DFT results

With DD-PBE0 on HSE06 geometries, we obtain for interstitial N (Nᵢ) in ZnO (zinc monoxide) (charge +1, spin 1, about Cs symmetry, nucleus: Zn with 4 O at 1.92 to 2.13 Å, 2.85 Å from the atom with the most spin) (remark: the isotropic part lacks core polarization) a ⁶⁷Zn Fermi contact parameter a of 2.74 MHz and a b(⁶⁷Zn) (hyperfine convention A∥ = a + 2b) of 1.00 MHz.